First-principles data

## Sr₃Ru₂O₇ (I4/mmm), +5.4% shear strain between [110] and [001]
GGA-PBEsol results
magnetic moment: 0.3 μB per atom

## Cr2NiAg (P4/mmm), on the lattice of Cr2NiCu
r²SCAN results
magnetic moment: 0.0 μB per atom

## Mn₅B₂ (C2/c)
HSE results
magnetic moment: 2.6 μB per atom

## Fe5Al3 (Cmmm), -0.75% uniaxial strain along [001]
HISS results
remark: doubtful: the cells may be in different spin or electronic states, so their differences needn't come from the stated change
magnetic moment: 1.5 μB per atom

## TiBr₂Cl (Ama2)
r²SCAN+rVV10 results
magnetic moment: 0.0 μB per atom

## Cm3CdO4 (R-3m)
LDA (VWN) results
magnetic moment: 0.0 μB per atom

## Ni₉ZnBi₂ (P4/mmm)
vdW-DF2 results
magnetic moment: 0.0 μB per atom

## CoAg₂Cu (P4/mmm)
r²SCAN+SOC results
magnetic moment: 0.5 μB per atom

## Ir₃Ni₄ (Imm2)
GGA-PBEsol results
magnetic moment: 0.0 μB per atom

## SrNiFeF₇ (C2)
PBE+U results
magnetic moment: 0.0 μB per atom

## Cu₂MnTiS₄ (Fmm2), on the lattice of Cu2MnZrS4
GGA-PBEsol results
magnetic moment: 0.0 μB per atom

## MnFe₂Pt₂Pd₅ (P4mm), -2.4% biaxial strain in the (001) plane
DFT-LDA results
magnetic moment: 1.1 μB per atom

## Zn₂CrSe₄ (P-42m)
DFT-LDA results
magnetic moment: 0.3 μB per atom

## TiIrCoPt (F-43m)
optPBE-vdW results
magnetic moment: 0.4 μB per atom

## Ir₃Co₄Rh (P4mm), at 1.5 GPa
GGA-PBEsol results
magnetic moment: 0.7 μB per atom

## Cd₂MnPN₄ (Amm2), on the lattice of Zn2MnPN4
r²SCAN results
magnetic moment: 0.0 μB per atom

## Y2MnNi4P3 (P-4m2)
MS1 results
magnetic moment: 0.4 μB per atom

## NpCo2 (R-3m)
DFT-LDA results
magnetic moment: 0.0 μB per atom

## Mn₂ZnAu₃ (Cmmm)
MGGAC results
magnetic moment: 0.0 μB per atom

## CrNi3 (P63/mmc)
v2-sregTM results
remark: not the ground state
magnetic moment: 0.5 μB per atom

## Fe₃In₄ (C2/m), at 4 GPa
GGA-PBEsol results
magnetic moment: 0.0 μB per atom

## PtNi (Pmmn)
optPBE-vdW results
magnetic moment: 0.5 μB per atom
observed: PtNi (disordered, Fm-3m): saturation moment per atom 0.25 μB (disordered, vibrating sample magnetometer)

## DyRuNi (Imma), -3.6% biaxial strain in the (100) plane
GGA-PBEsol results
remark: doubtful: the cells may be in different spin or electronic states, so their differences needn't come from the stated change
magnetic moment: 1.6 μB per atom

## B2 FeRh (Pm-3m)
GGA-PBEsol results
magnetic moment: 2.1 μB per atom
observed: saturation moment per atom 1.85 μB (CsCl-type, polycrystal, 52.0 at.% Rh; high-temperature ferromagnetic phase, extrapolated to 0 K, magnetization)

## VAu₃ (Pm-3m)
r²SCAN results
magnetic moment: 0.9 μB per atom

## CoNi₃ (I4/mmm)
optB88-vdW results
magnetic moment: 0.9 μB per atom
observed: Co0.25Ni0.75 (alloy, Fm-3m): saturation moment per atom 0.89 μB

## Ti₃VCrN₅ (R3m), +1% biaxial strain in the (0001) plane
r²SCAN results
magnetic moment: 0.4 μB per atom

## Ti4Co3 (R-3)
GGA-PBEsol results
magnetic moment: 0.2 μB per atom

## LiLa₂FeO₆ (R-3), -0.75% uniaxial strain along [0001]
HSE results
remark: not the ground state
magnetic moment: 0.3 μB per atom

## Ba₂RuFeS₆ (Fm-3m)
PBEsol+SOC results
magnetic moment: 0.5 μB per atom

## BaIrGeO₆ (P312)
GGA-PBEsol results
magnetic moment: 0.2 μB per atom

## Hf₈NiCo₃ (P4/mmm), +1.5% biaxial strain in the (001) plane
GGA-PBEsol results
magnetic moment: 0.1 μB per atom